Computed values

Calculations on solid RhF6 (molecular crystal, space group Pnma, 4 formula units per primitive cell, hypothetical packing copied from the Ir analogue) with r2SCAN-D4//rev-vdW-DF2 (remark: the same calculation in rev-vdW-DF2 missed its lab check on differences between like compounds) yield a static sublimation energy (no vibrations) of 45.8 kJ/mol, a sublimation enthalpy at 298 K of 40.8 kJ/mol and a D4 dispersion part of the static sublimation energy of 22.5 kJ/mol.
Calculations on solid Ti(C8H14NO2)2(OiPr)2 (C8H14NO2 has SMILES CCN(CC)C(=O)C=C(C)[O-]) (molecular crystal, space group P21/c, 4 formula units per primitive cell, hypothetical packing copied from the Zr analogue) with r2SCAN+rVV10//rev-vdW-DF2 (remark: the same calculation in rev-vdW-DF2 missed its lab check on differences between like compounds) yield a static sublimation energy (no vibrations) of 183.7 kJ/mol and a sublimation enthalpy at 298 K (estimated as the static energy minus 2RT) of 178.8 kJ/mol.
With r2SCAN-D4//rev-vdW-DF2, we obtain for the sublimation Al2(OSiMe3)2H4(s) → Al2(OSiMe3)2H4(g) (molecular crystal, space group C2/c, 2 formula units per primitive cell) (remark: the same calculation in rev-vdW-DF2 missed its lab check on differences between like compounds) a static sublimation energy (no vibrations) of 119.1 kJ/mol, a sublimation enthalpy at 298 K (estimated as the static energy minus 2RT) of 114.2 kJ/mol and a D4 dispersion part of the static sublimation energy of 57.5 kJ/mol.
Calculations on solid W(C20H30Si)H2 (C20H30Si has SMILES Cc1c(C)c(C)[c-]([Si](C)(C)[c-]2c(C)c(C)c(C)c2C)c1C) (molecular crystal, space group P-1, 4 formula units per primitive cell) with r2SCAN-D4//rev-vdW-DF2 (remark: the same calculation in rev-vdW-DF2 missed its lab check on differences between like compounds) yield a static sublimation energy (no vibrations) of 117.4 kJ/mol, a sublimation enthalpy at 298 K (estimated as the static energy minus 2RT) of 112.4 kJ/mol and a D4 dispersion part of the static sublimation energy of 82.2 kJ/mol.